{"compound": "GaPt2Mg", "space_group": "P63/mmc", "method": "r²SCAN", "electronic DOS in a window of about ±0.4 eV centered on the Fermi energy [states/eV per atom]": 0.368}
{"compound": "LiCaAs", "space_group": "P4/nmm", "method": "HSE", "theoretical largest E_g near the Fermi energy [eV]": 1.671, "theoretical occupied-unoccupied gap [eV]": 1.671}
{"compound": "GaZnTiZr", "space_group": "I-4m2", "method": "PET-MAD-S 1.6 (machine-learned potential)", "bulk elastic modulus [GPa]": 105}
{"compound": "La2CuSi", "space_group": "R3m", "method": "GGA-PBEsol", "C13 [GPa]": 43.44, "C33 [GPa]": 46.25, "C44 [GPa]": 40.54, "Poisson's ratio (Hill)": 0.251, "polycrystalline longitudinal elastic wave velocity v_l [km/s]": 3.721, "speed of sound (shear waves, polycrystal) [km/s]": 2.146}
{"compound": "Al2CuCo2IrMn2", "space_group": "P-4m2", "method": "r²SCAN", "electronic DOS in a window of about ±0.4 eV centered on the Fermi energy [states/eV per atom]": 0.330, "spin polarization near the Fermi level [%]": 30.30, "largest single-site spin moment (m_max) [μ_B]": 3.545}
{"compound": "ordered Rb0.5K2.5P", "space_group": "P3m1", "system": "(11-20) facet, d_slab = 11.3 Å", "method": "vdW-DF-cx", "theoretical band-gap energy [eV]": 0.15}
{"compound": "CrNb5", "space_group": "Cmmm", "system": "neutral chromium-on-niobium antisite (Cr_Nb) (site 3 of 3), 24-atom simulation cell, Cr-rich chemical potentials", "method": "r2SCAN+rVV10", "remark": "doubtful: it includes the strain energy of another functional's geometry", "E_form [eV]": 0.79}
{"compound": "Ti3SiC", "system": "(001)-oriented film, around 12 Å in thickness, indices relative to the ordered structure's axes", "method": "BEEF-vdW", "theoretical band-gap energy [eV]": 0.00}
{"compound": "Co3Ru3WTi", "space_group": "P-4m2", "system": "zirconium-for-titanium substitution (Zr_Ti), substituted fraction x = 1/4", "method": "PET-OMAD-S (machine-learned potential)", "substitutional energy [eV]": 0.33}
{"compound": "NiAu8", "space_group": "I4/mmm", "method": "EAM (force field)", "bulk elastic modulus [GPa]": 168}
{"compound": "CdSn2Te3", "space_group": "I4/mmm", "system": "(100) surface, 6.6 Å film", "method": "r²SCAN", "γ_surf [J/m2]": 0.44}
{"compound": "Ni2YLa2B2N3", "space_group": "I4/mmm", "system": "(100) facet, d_slab = 5.5 Å", "method": "vdW-DF2", "remark": "doubtful", "electronic DOS in a window of about ±0.2 eV centered on the Fermi energy [states/eV per atom]": 0.587}
{"compound": "GaAgV2", "space_group": "P21/m", "method": "vdW-DF2", "heat of formation [eV per atom]": 0.09}
{"compound": "AgCeAs2", "space_group": "P4/nmm", "system": "(100) facet, d_slab = 4.0 Å", "method": "PBEsol+SOC", "magnetic moment [Bohr magnetons per atom]": 0.14}
{"compound": "MoNbSe2Te2", "space_group": "Cm", "method": "r2SCAN+D3(BJ)", "electronic DOS in a window of about ±0.2 eV centered on the Fermi energy [states/eV per atom]": 0.623}
{"compound": "zircon VScO4", "method": "GGA-PBEsol", "C33 [GPa]": 309.3, "C44 [GPa]": 25.50, "Poisson's ratio (Hill)": 0.371, "polycrystalline longitudinal elastic wave velocity v_l [km/s]": 7.636, "speed of sound (shear waves, polycrystal) [km/s]": 3.463, "Debye temperature from elastic constants [K]": 513.3}
{"compound": "MoTa3AsP3", "space_group": "Amm2", "system": "neutral tantalum vacancy defect (Vac_Ta) (next to 2 As and 4 P), vs. pure elements, 24 atoms/cell", "method": "GGA-PBEsol", "E_form [eV]": 3.72}
{"compound": "AlZnSrBa", "space_group": "R3m", "system": "(11-20) facet, d_slab = 8.9 Å", "method": "r2SCAN+SOC", "electronic DOS in a window of about ±0.2 eV centered on the Fermi energy [states/eV per atom]": 1.095}
{"compound": "GaRhSb", "space_group": "F-43m", "system": "(110) facet, d_slab = 8.6 Å", "method": "GGA-PBEsol", "electronic DOS in a window of about ±0.2 eV centered on the Fermi energy [states/eV per atom]": 0.510}
{"compound": "AlInPSb", "space_group": "R3m", "method": "HSE", "theoretical occupied-unoccupied gap [eV]": 0.055}
{"compound": "Sn2Au3", "space_group": "Fdd2", "system": "(010) facet, d_slab = 10.4 Å", "method": "TM", "remark": "doubtful: it includes the strain energy of another functional's geometry", "γ_surf [J/m2]": 0.73}
{"compound": "AlCuCaBa", "space_group": "R3m", "method": "OFR2", "electronic DOS in a window of about ±0.4 eV centered on the Fermi energy [states/eV per atom]": 0.900}
{"compound": "Al2AgAu2Sr", "space_group": "P-3m1", "system": "(11-20) facet, d_slab = 8.8 Å", "method": "r²SCAN", "γ_surf [J/m2]": 0.99}
{"compound": "tetragonal GaAgS2", "system": "(110) facet, d_slab = 4.0 Å", "method": "PET-OMAD-S (machine-learned potential)", "γ_surf [J/m2]": 0.36}